Simulation summary

Within r2SCAN ΔSCF, an O atom (neighbours In at 2.10 Å (which has 5 O), In at 2.22 Å (6 O), In at 2.24 Å (5 O), In at 2.39 Å (6 O)) in amorphous InGaZnO4 (defect-free, quenched sample 2) (remark: not checked against measurements; a learned potential made the glass) is found to have an O 1s core-level binding energy shift relative to the O average in the defect-free film of 0.20 eV.